Calculated properties

slab model of the tetragonal HfO$_2$ (110) surface (P42/nmc, free-standing, 7 cation layers), indexed on a 3.6 × 3.6 × 5.2 Å cell, bare, held to its symmetry / r2SCAN+rVV10 (remark: the same calculation in HSE06 missed its lab check; keeps its phase only while its symmetry is held; the k-mesh can miss a band edge) / average bulk-referenced IP of the two surfaces 8.32 eV
slab model of the tetragonal ZrO$_2$ (001) surface (P42/nmc, free-standing, 8 cation layers), indexed on a 3.6 × 3.6 × 5.2 Å cell, bare / HSE06 on r2SCAN+rVV10 geometries (remark: this method missed its lab check; the k-mesh can miss a band edge) / average bulk-referenced IP of the two surfaces 8.89 eV
free-standing rs-MgO(110) (bulk space group Fm-3m, thickness of 10 cation layers), 2×2 cell, with 1 NH3 taken up on each face per 50 Å² cell / r2SCAN+rVV10 (remark: the same calculation in HSE06 missed its lab check; sensitive to the arrangement of H; the k-mesh can miss a band edge) / average bulk-referenced IP of the two surfaces 5.76 eV
free-standing rs-AlN(100) (bulk space group Fm-3m, thickness of 5 cation layers), bare / one-shot HSE06 on r2SCAN+rVV10 orbitals and geometries (remark: this method missed its lab check; the k-mesh can miss a band edge) / average bulk-referenced IP of the two surfaces 5.38 eV
unsupported (100) slab of rutile SnO$_2$ (space group P42/mnm) containing 5 cation layers, bare / r2SCAN+rVV10 (remark: not checked against measurements; the k-mesh can miss a band edge) / mean ionization potential (IP) of the top and bottom surfaces 8.41 eV / electron affinity referenced to the mean vacuum level of the two surfaces 6.29 eV / calculated E$_{gap}$ (counting any surface states) 2.12 eV
unsupported 5-cation-layer Hf$_{0.5}$Zr$_{0.5}$O$_2$ (111) slab cleaved from the monoclinic P21/c phase, Hf and Zr in alternate planes, bare / one-shot HSE06 on r2SCAN+rVV10 orbitals and geometries (remark: not checked against measurements; the k-mesh can miss a band edge) / mean ionization potential (IP) of the top and bottom surfaces 7.88 eV / electron affinity referenced to the mean vacuum level of the two surfaces 2.41 eV / calculated E$_{gap}$ (counting any surface states) 5.46 eV
free-standing (100) film of 6 cation layers cut from body-centred tetragonal (P42/mnm) ZnO, indexed on a 5.5 × 5.5 × 3.3 Å cell, bare / r2SCAN+rVV10 (remark: the same calculation in HSE06 missed its lab check; the k-mesh can miss a band edge) / average bulk-referenced IP of the two surfaces 6.08 eV
substrate-free brookite-type TiO$_2$ film ((111) orientation, 5 cation layers), indexed on a 9.2 × 5.4 × 5.1 Å cell, bare / one-shot HSE06 on r2SCAN+rVV10 orbitals and geometries (remark: not checked against measurements; the k-mesh can miss a band edge) / mean ionization potential (IP) of the top and bottom surfaces 8.30 eV
unsupported (11$\bar{2}$0) slab of corundum-type α-Al$_2$O$_3$ (space group R$\bar{3}$c) containing 3 cation layers, indexed on a 4.8 × 4.8 × 13.0 Å cell, bare / r2SCAN+rVV10 (remark: the same calculation in HSE06 missed its lab check; it may have no barrier to the lower form; only metastable; the k-mesh can miss a band edge) / average bulk-referenced IP of the two surfaces 8.93 eV
unsupported w-GaN(10$\bar{1}$0) film (P6_3mc, 6 cation layers), 2×1 cell, with 2 HCl taken up on each face per 33 Å² cell / one-shot HSE06 on r2SCAN+rVV10 orbitals and geometries (remark: this method missed its lab check; sensitive to the arrangement of H; the k-mesh can miss a band edge) / average bulk-referenced IP of the two surfaces 8.20 eV